amorphous multicomponent oxide with In, Ga and Zn cations in a mole ratio of 4:2:3, In atom (bonded to 6 O; 3.75 Å from the defect) at an O vacancy (charge +2; the missing O was bonded to 1 In, 2 Ga and 1 Zn; nearest metals In at 2.2 Å, Ga at 2.2 Å, Ga at 2.4 Å, Zn at 3.1 Å and Ga at 3.2 Å) | LAK on r²SCAN geometries (remark: such values missed their lab check, which had only other elements; a learned potential made the glass; the structure isn't a minimum in HSE06) | C_Q(¹¹⁵In) 157 MHz
unsupported (211) nanosheet comprising 5 cationic layers of antipolar Pbca-Hf0.5Zr0.5O2, Miller indices referred to a 10.0 × 5.2 × 5.1 Å cell, alternating Hf and Zr planes, 8 H2O adsorbed per 90 Å² cell on each surface | r²SCAN on r²SCAN+rVV10 geometries (remark: not checked against measurements) | ΔE vs. bulk m-phase (P21/c) and free H2O at 0 K -36.9 meV per cation | total energy of the corresponding bulk phase relative to the bulk m-phase (P21/c) 40.9 meV per cation
amorphous HfO2 with 6.7×10¹⁴ OH/cm², tetrakis(tert-butoxo)hafnium adsorbed, supercell area of 2.39 nm² | transition-state theory on HSE06-D3(BJ)//r²SCAN+rVV10 (remark: not checked against measurements; one patch of a glass that a learned potential made) | E_a(molecular desorption, 250 °C) in the Arrhenius rate law 2.40 eV | log10 of the first-order rate constant for molecular desorption in s⁻¹ at 150 °C -3.2 | log10 of the first-order rate constant for molecular desorption in s⁻¹ at 250 °C 2.3 | log10 of the first-order rate constant for molecular desorption in s⁻¹ at 350 °C 6.0 | log10 of the first-order rate constant for molecular desorption in s⁻¹ at 450 °C 8.6
cleavage of free Zr(NH2)2⁺ into Zr(NH2) and NH2 with the charge remaining on Zr(NH2) | ωB97M-V//ωB97X-D3(BJ) (remark: not checked against measurements) | E_diss at 0 K 4.33 eV
atomic O adlayer on Si-terminated tetragonal WSi2(112), A = 1.24 nm² | rev-vdW-DF2 (remark: the surface itself rearranges; may be far too high, as forms that rebuild the surface were set aside) | φ (coverage 16.1 nm⁻²) 6.36 eV | mean atoms-in-molecules (Bader) net charge per adsorbate at 16.1 per square nanometre -1.56 e
Ir6/Pt(111), most stable cluster geometry obtained, surface reaction not included | PBEsol (remark: the same calculation in r2SCAN+rVV10 missed its lab check) | cluster binding energy per atom vs. separated adatoms on the surface (positive = bound) 1.35 eV | dissociation energy for loss of one atom as an isolated adatom 2.10 eV | E_f/atom, referenced to the bulk metal 1.45 eV | E_bind per atom, free-atom reference (positive = stable) 6.93 eV | E_4 + E_2 − E_N (adsorbed clusters, N the total number of atoms) 2.61 eV | E_3 + E_3 − E_N (adsorbed clusters, N the total number of atoms) 2.67 eV
Si(111), with one H on each top Si atom, then modified (added HCl: 5.2 per nm²), recoil ejection of Cl from the surface, kick along the outward normal to the Cl atom, which has 1 Cl-Si bond to the surface and is outermost, 1.15 nm² cell at 0 K | r2SCAN (remark: this method missed its lab check on differences between elements' cohesive energies) | unrelaxed binding energy of Cl (cost of removal as a neutral atom, all atoms fixed) 4.46 eV
gaseous PMe2(NEt2), name: (diethylamino)dimethylphosphine | ωB97X-D3(BJ) | energy of zero-point vibrations 5.897 eV
interstitial H in amorphous In2O3, 180-atom sample no. 3, Fermi level at the conduction band minimum, against ½H2 | HISS (remark: a learned potential made the glass; not checked against measurements; includes a lasting rearrangement of the glass) | defect formation energy at the lowest-energy site (q = -1, OH beside two trapped electrons) -0.61 eV
the C40 NbSi2(0001) / 7 atomic planes of Ta-terminated rock-salt TaN(111) / C40 NbSi2(0001) junction, listed from the bottom up, matched at 3:7:3 surface cells, strained by up to 0.6%, each crystal's close-packed rows turned from the last one's by 17° then 17° | r2SCAN (remark: an idealized interface) | TaN/NbSi2 interfacial spacing (NbSi2 on top) 2.30 angstrom | shortest N–Si interatomic distance at the upper NbSi2/TaN interface 3.43 angstrom | shortest N–Nb interatomic distance at the upper NbSi2/TaN interface 3.77 angstrom | shortest Ta–Si interatomic distance at the upper NbSi2/TaN interface 2.48 angstrom | shortest Ta–Nb interatomic distance at the upper NbSi2/TaN interface 2.68 angstrom
gas-phase reaction e + CoH → Co⁺ + H + 2e | ωB97M-V//ωB97X-D3(BJ) (remark: not checked against measurements; the double hybrid and the other functionals disagree) | thermochemical onset at 0 K 10.08 eV
gaseous Hnacnac, name: N,N'-dimethyl-2,4-pentanediimine (enamine) | ωB97M-V//ωB97X-D3(BJ) | energy change of the cation on relaxation from the neutral geometry -0.16 eV
beta-Si3N4 (P63/m), B on Si's site next to a vacancy of N, in its lowest form at each charge | DD-r²SCAN (remark: not checked against measurements) | P_min (q = 0), lowest principal value of the elastic dipole tensor P_ij (P > 0 for expansion) -19.6 eV | median of the three elastic dipole tensor eigenvalues for the defect with charge 0 (positive when the crystal tends to expand) -19.0 eV | elastic dipole tensor, max. principal value (q = 0, > 0 for expansion) -3.1 eV
polar Pca2₁ phase of ZrO2 with 3.12 cat.% Ca and compensating vacancies on 1.56% of O sites, (111)-oriented film at -3% epitaxial strain, biaxial, one Zr31CaO63 special quasirandom structure, uniform switching through the Pbcm phase, oxygen ions passing through the cation planes | r2SCAN (remark: not checked against measurements) | polarization switching barrier 120.3 meV per formula unit | energy of the switched state relative to the initial state, with the dopant sites unchanged 1.0 meV per formula unit | spontaneous polarization P_s (half the switched charge along c) 65.6 μC/cm2
cubic indium(III) phosphide (F-43m), complex of an oxygen atom occupying a phosphorus lattice site and an interstitial hydrogen atom, charge state +2 | r2SCAN (remark: such values missed their lab check, which had only other elements; one k-point can split like atoms by about 0.3 eV) | initial-state E_B(defective) − E_B(pristine) for In 3d, averaged over 2 atoms 2.4 Å from the defect center 0.93 eV | In 3d E_B(defective) − E_B(pristine) in the initial-state picture for an atom 2.9 Å from the defect centre 1.16 eV | initial-state E_B(defective) − E_B(pristine) for P 2p, averaged over 2 atoms 3.3 Å from the defect center 0.43 eV | P 2p E_B(defective) − E_B(pristine) in the initial-state picture for an atom 3.4 Å from the defect centre 0.64 eV | In 3d E_B(defective) − E_B(pristine) in the initial-state picture for an atom 3.9 Å from the defect centre 0.35 eV | initial-state E_B(defective) − E_B(pristine) for In 3d, averaged over 2 atoms 4.0 Å from the defect center 0.43 eV
silicon nitride Si-N hydrolysis (aqueous, H2PO4⁻-assisted, cluster model Si(NH2)2(OH)-NHSiH3), with 3 extra explicit water molecules and 1 M etchant, via an associative route | r²SCAN-D4/SMD//B3LYP-D4 (remark: this method missed its lab check) | G_rel of the 3rd intermediate (adduct, T = 25 °C, zero at isolated reactants) -19.5 kJ/mol | Gibbs free energy change from the separated reactants to the fourth intermediate (an adduct) at 25 °C -40.7 kJ/mol | free energy of TS5 (Si-O bond breaking) at 25 °C with respect to the separated reactants 1.2 kJ/mol | G(fifth intermediate, adduct) − G(separated reactants) at 25 °C -41.5 kJ/mol | Gibbs energy of the sixth transition state relative to the separated reactants (H transfer, 25 °C) -18.7 kJ/mol | INT6 adduct free energy at 25 °C referenced to infinitely separated reactants -17.5 kJ/mol